Computed values

- tetragonal pentavanadium trisilicide: r²SCAN+rVV10 atomization energy per atom 5.53 eV atom⁻¹
- beta-thorium disilicide: r²SCAN+rVV10 atomization energy per atom 5.98 eV atom⁻¹
- rock-salt ytterbium telluride: r²SCAN atomization energy per atom 3.98 eV atom⁻¹
- Heusler Pd2HfAl (Fm-3m): r²SCAN+rVV10 atomization energy per atom 5.66 eV atom⁻¹
- KAg2SbS3 (P-1): r²SCAN+rVV10 atomization energy per atom 3.30 eV atom⁻¹
- LiAl(PO4)(OH) (P-1): r²SCAN atomization energy per atom 5.34 eV atom⁻¹
- MoOCl2 (C2/m): r²SCAN+rVV10 atomization energy per atom 4.44 eV atom⁻¹
- ZnEu2Ge2OS6 (P-421m): r²SCAN+rVV10 atomization energy per atom 4.43 eV atom⁻¹
- celestine (SrSO4) (Pnma): r²SCAN atomization energy per atom 5.08 eV atom⁻¹
- In2BaO4 (P21/c): r²SCAN atomization energy per atom 4.73 eV atom⁻¹
- Ce6Si4S17 (P-1): r²SCAN+rVV10 atomization energy per atom 5.34 eV atom⁻¹
- cerussite (PbCO3) (Pnma), on the r2SCAN structure: RPA atomization energy per atom 4.97 eV atom⁻¹; vs observed: cohesive energy 2358.3 kJ/mol (standard enthalpy of atomisation at 298 K)
- Cs4GeP4Se12 (Pca21): r²SCAN atomization energy per atom 3.10 eV atom⁻¹
- alpha-magnesium: r²SCAN atomization energy per atom 1.71 eV atom⁻¹; vs observed: cohesive energy 1.55 eV per atom (298 K)
- Ni2SiO4 (Fd-3m): r²SCAN atomization energy per atom 5.58 eV atom⁻¹
- ilmenite NiTiO3 (R-3): r²SCAN atomization energy per atom 6.05 eV atom⁻¹